DFT results

formula  case  method  remark  quadrupole coupling C_Q of ¹⁷O [MHz]
a-InGaZnO4 cooled at a rate of 270 × 10¹² K/s  O atom (bonded to 3 Ga and 1 Zn; to 2 Ga and 1 Zn without the defect; 2.48 Å from the defect) at interstitial H (charge -1; as H on metal; nearest metals Ga at 1.7 Å, In at 2.0 Å, In at 2.7 Å, Ga at 3.1 Å and Ga at 3.1 Å)  LAK on r2SCAN geometries  such values missed their lab check; a learned potential made the glass; usually not the lowest form at this charge; the sign means little, as η is near 1  3.44